Simulation summary

* PdSnGe (space group F-43m, No. 216): r²SCAN lightness (L*) 83, CIELAB red-green coordinate a* -4, CIELAB b* 2, metric chroma C*_ab 4